Calculated properties

HSE06 hybrid DFT run on ZrPbTe4 (space group Cmc21), at 1.5 GPa finished: calculated smallest direct gap = 0.489 eV
rVV10 run on C4H10N2S4 (space group P21/c) finished: calculated smallest direct gap = 0.626 eV
HSE12 run on ZrSn2PtSe8 (space group P2/m) finished: calculated smallest direct gap = 1.181 eV
WC run on CaGeSeO6 (space group P312) finished: calculated smallest direct gap = 3.152 eV